{"compound": "monoclinic Sn₂S₃Se", "space_group": "#8", "system": "sheet, 2L", "method": "PBE+D3", "remark": "doubtful", "average electron effective mass [m_0]": 0.36}
{"compound": "Sr₃CaCd₄Br₁₆", "system": "sheet", "method": "GGA-PBE", "calculated energy band gap [eV]": 3.21}
{"compound": "tetragonal CdMg₂O₃", "space_group": "#119", "system": "neutral Cd self-interstitial, 30-atom cell, μi = μi(pure element)", "method": "SevenNet-0 (machine-learned potential)", "E_f [eV]": 3.29}
{"compound": "trigonal Cd₃SSeTe", "space_group": "#156", "system": "Sb on the Te site, ε_biaxial = -1.5%, strain plane (0001) in the ordered-cell basis, doping level 1/4", "method": "GGA-PBEsol", "remark": "doubtful: the moment doesn't fit the electron count, so bands are partly filled on this k-mesh", "net magnetic moment of the simulation cell (spin only) [μB]": 0.666, "largest local spin magnetic moment μ_spin [μB]": 0.141}
{"compound": "AuAl", "system": "(100) film, t ≈ 13 Å, outermost Al atoms replaced with Pb", "method": "r²SCAN", "electron work function [eV]": 4.07}
{"compound": "triclinic Zn₁₀S₆Te₃Se", "space_group": "#1", "method": "r²SCAN", "remark": "doubtful: it includes the strain energy of another functional's geometry", "ΔHf [eV atom⁻¹]": -0.81}
{"compound": "cubic TaNbCo₄", "space_group": "#216", "system": "Mo on the Nb site, on 1 of 4 sublattice sites", "method": "PET-OMat-S (machine-learned potential)", "substitutional energy [eV]": 0.50}
{"compound": "β-tin Si (110)", "system": "film thickness 21.9 Å", "method": "rSCAN", "average DOS within approximately ±0.2 eV of the Fermi level [states/eV per atom]": 0.359}
{"compound": "rhombohedral IrCu (112̄0)", "space_group": "#166", "system": "film thickness 8.0 Å", "method": "vdW-DF-cx", "average DOS within approximately ±0.2 eV of the Fermi level [states/eV per atom]": 1.214}
{"compound": "hexagonal In₇Bi", "space_group": "#187", "system": "Pb on the In site (site 3 of 3), 4.76% Pb-doped", "method": "LAK", "remark": "doubtful: the k-mesh, or the interpolation on it, may be too coarse", "average DOS within approximately ±0.4 eV of the Fermi level [states/eV per atom]": 0.465}
{"compound": "orthorhombic K₃Na₂Cl₅ (010)", "space_group": "#71", "system": "film thickness 12.1 Å", "method": "GGA-PBEsol", "surface energy per unit area [J m-2]": 0.12}
{"compound": "ScYN2", "space_group": "P3m1", "system": "Cd substituting for Sc (site 2 of 3), 1 in 9", "method": "PET-OMat-S (machine-learned potential)", "substitutional energy [eV]": 5.55}